First-principles data

1. W (space group Pm-3n), Mn migration by the vacancy mechanism, on W's site, paired with a vacancy of W: PBEsol on r2SCAN geometries magnetic moment of Mn (in the lowest state) 0 μB
2. tantalum disilicide (space group P6$_2$22), iridium atom occupying a tantalum lattice site: optB86b-vdW on r2SCAN geometries (remark: not checked against measurements) solution energy (against bulk Ir and bulk Ta) 1.29 eV
3. Rh(C2H4)2(acac) adsorbed on Rh(111) precovered with 10.2 O per nm², 1.57 nm² cell, acac: acetylacetonate: rev-vdW-DF2 (remark: includes a transfer of charge that depends on the cell, and is probably overstated) longest Rh-C bond length within the adsorbate 2.17 Å, longest C-C bond length within the adsorbate 1.50 Å, longest Rh-O bond length within the adsorbate 2.03 Å, C-O bond length within the adsorbate 1.29 Å
4. aminated monoclinic HfO2(001), with 3.8 bridging NH2 and 3.8 bridging OH per nm², surface N atom (bonded to 2 H, and to O of the adsorbate; 1.2 Å above the adsorbate-free surface's top heavy atom) beside reacted atomic O (turned into H2NO (with NH2 from the slab, on Hf)), coverage 0.95 per nm²: r2SCAN ΔSCF on r2SCAN+rVV10 geometries (remark: its lab check passed, but had no case like this; the surface is metastable, as it has a lower form; other products may be lower) core-level N 1s binding energy (from the vacuum level of the adsorbate-free surface, calibrated to one measured line) 404.71 eV